DFT results

Crystal; Space group; System; Theory; Remark; Result
HfZrO4; Pc; Ta on Hf's site next to interstitial H, polar orthorhombic phase, Hf and Zr in alternate (001) planes, charge -2, atom: O with 2 Zr at 2.16 to 2.29 Å, 1 Hf at 2.23 Å and 1 Ta at 2.27 Å, 2.3 Å from the defect; r2SCAN ΔSCF; such values missed their lab check; "oxygen 1s core-electron binding energy minus its value at the same site in the defect-free lattice -0.60 eV; O 1s core-level binding energy shift relative to the average over O sites in the perfect crystal -0.38 eV; initial-state O 1s binding-energy shift with respect to the corresponding site in the pristine crystal -0.41 eV; final-state contribution to the O 1s core-level shift relative to the same site in the perfect crystal -0.19 eV"
(110)-oriented SrTiO3/SrHfO3 perovskite superlattice; -; alternating 1 and 3 cation planes, zero stress; HSE06 on r2SCAN+rVV10 geometries; not checked against measurements; formation energy relative to 0.25 perovskite SrTiO3 + 0.75 perovskite SrHfO3 44.7 meV per formula unit
sapphire (Al2O3); -; complex formed by Al-site Ca and O-site N, charge +1, spin 1/2, about C1 symmetry, nucleus: O with 4 Al at 1.82 to 2.02 Å, 2.71 Å from the atom with the most spin; HSE06; this charge is never the stable one; "¹⁷O principal hyperfine coupling constant (smallest in magnitude) -0.87 MHz; intermediate-magnitude principal value of the ¹⁷O hyperfine tensor -1.06 MHz; oxygen-17 hyperfine interaction tensor eigenvalue farthest from zero -12.6 MHz; core-polarisation term of the isotropic ¹⁷O HFCC 2.95 MHz"
a-GaZnO (Ga:Zn = 1:1); -; "O atom (neighbours Ga at 1.87 Å (which has 4 O), Ga at 1.88 Å (2 O), Zn at 1.93 Å (4 O); 2.73 Å from the defect) at an O vacancy holding one H (charge -1; as H on metal; the missing O was bonded to 2 Ga and 2 Zn; nearest metals Ga at 1.1 Å, Ga at 1.7 Å, Zn at 2.3 Å, Zn at 2.4 Å and Zn at 3.5 Å)"; HSE06 on r2SCAN geometries; "such values missed their lab check; a learned potential made the glass; metals trap two of the electrons"; "NQCC C_Q for ¹⁷O 6.01 MHz; quadrupole asymmetry parameter η 0.58"
gaseous CoCp(vtms); -; name: (cyclopentadienyl)(vinyltrimethylsilane)cobalt; r2SCAN-D4//ωB97X-D3(BJ); "not checked against measurements; a ground state's spin is unsure"; adiabatic ionization energy (AIE) 6.66 eV
non-polar orthorhombic (Pbcn) HfO2 with S on 3.12% of the anion sites; -; stress-free, Hf32O62S2 cell; r2SCAN+rVV10; not checked against measurements; "shortest edge length of the pseudo-cubic unit cell 4.949 Å; middle pseudocubic lattice parameter 5.224 Å; longest edge of the pseudocubic cell 5.720 Å"
pristine AlN (10-10) facet; -; "N atom (in C6H18N3Ti; bonded to 2 C and Ti) of the adsorbed product of the step Ti(NMe2)4 → Ti(NMe2)3* + NMe2*, at a coverage of 1.08/nm²"; r2SCAN ΔSCF on r2SCAN+rVV10 geometries; "not checked against measurements; the product may have lower forms"; "N 1s photoemission binding-energy shift ΔE_b from the N site bonded to 2 C and Ti in an isolated TDMAT molecule 0.12 eV; initial-state part of the N 1s shift (relative to N bonded to 2 C and Ti in gaseous Ti(NMe2)4) 1.40 eV; final-state (screening) part of the N 1s shift (relative to N bonded to 2 C and Ti in gaseous Ti(NMe2)4) -1.28 eV"
clean (110) face of AlSb; -; neutral Mg atom on Al's site, surface supercell of 1.61 nm²; rev-vdW-DF2//r2SCAN+rVV10; r2SCAN+rVV10 missed its lab check; "surface segregation energy referenced to layer 6, negative if favored -0.28 eV; total-energy difference E_2nd layer − E_6th layer -0.13 eV; 6th-to-3rd-layer segregation energy, negative when segregation is favoured -0.01 eV; segregation energy from layer 6 to layer 4, negative if favorable -0.01 eV"